Computed values

At the mBEEF level, a neutral Sr monovacancy (12-fold site) in ordered Ba2.5Sr2.5Mg (space group C2/m) (36-atom cell, chemical potentials of the pure elements) (remark: doubtful: it includes the strain energy of another functional's geometry) shows a formation energy of 0.89 eV.
At the GGA-PBEsol level, a neutral Co vacancy in V4Fe3Co (space group P4/mmm) (32-atom cell, from the pure elements) shows a formation energy of 1.55 eV.
According to r2SCAN meta-GGA, neutral antisite Ir on the Fe sublattice in Ir6FeW (space group P4/mmm) (32-atom cell, chemical potentials of the pure elements) has a formation energy of 0.99 eV.
At the HSE06 hybrid DFT level, a neutral Sn monovacancy in SnCuCa (space group Pnma) (24-atom cell, chemical potentials of the pure elements) (remark: doubtful: it includes the strain energy of another functional's geometry) shows a formation energy of 1.84 eV.
According to SCAN+rVV10, a neutral Br monovacancy in RuCs2Cl5Br (space group I4mm) (36-atom cell, chemical potentials of the pure elements) (remark: doubtful: it includes the strain energy of another functional's geometry) has a formation energy of 1.62 eV.
According to SevenNet-0+D3(BJ) (machine-learned potential), a neutral S monovacancy (site 1 of 4) in VTiZr2S8 (space group P-3m1) (36-atom cell, chemical potentials of the pure elements) has a formation energy of 2.01 eV.
At the HSE06 hybrid DFT level, a neutral Ge vacancy (site 7 of 11) in Sn3Ge11 (space group R3m) (42-atom cell, Ge-rich) (remark: doubtful: it includes the strain energy of another functional's geometry) shows a formation energy of 1.68 eV.
According to TM, a neutral Ba vacancy in BaRu2BP (space group I4mm) (25-atom cell, from the pure elements) (remark: doubtful: it includes the strain energy of another functional's geometry) has a formation energy of 3.85 eV.